Calculated properties

We ran PET-MAD-S 1.6 (machine-learned potential) on Pt2CuZn (I4/mmm, tetragonal) and found that its bulk elastic modulus is 187 GPa. We ran HSE06 hybrid DFT on CaAg4P2 (Cmmm, orthorhombic) and found that its bulk elastic modulus is 81 GPa.